| Compound | System | Method | Remark | Result |
|---|---|---|---|---|
| InGaZnO4 (amorphous, quench rate = 3 K/ps) | In atom (neighbours O at 2.10, 2.10, 2.21 and 2.21 Å; H at 1.85 Å; nearest metal Ga at 3.18 Å; 1.85 Å from the defect) at an O vacancy holding one H (charge +1; as H on metal; the missing O was bonded to 3 Ga; nearest metals Ga at 1.6 Å, Ga at 2.1 Å, Ga at 2.7 Å, Ga at 2.8 Å and In at 3.3 Å) | HSE06 on r2SCAN geometries | such values missed their lab check, which had only other elements; a learned potential made the glass; includes a lasting rearrangement of the glass | C_Q(¹¹⁵In) -194 MHz; quadrupolar asymmetry parameter ηQ 0.81 |
| amorphous SiCN:H dielectric whose H atomic fraction is 21% (represented by Si46N32C26H28) | one NO molecule, site: bottleneck of one cell, ring atoms: 11 Si, 7 C, 4 N, center to nearest atom of undisturbed glass: 1.89 Å, closest contact: O–H 2.05 Å | r2SCAN+rVV10 | the glass is a bond-switching model; the search can miss sites where the gas takes an electron or reacts; for the intact gas, which may also react with the glass | hop distance over the barrier 5.6 Å; largest net host-atom displacement for the hop across the barrier 0.5 Å; energy barrier for that single jump from its higher-energy side at coarser settings 0.47 eV; diffusion barrier of that individual hop from its more stable site, with coarser settings 0.61 eV |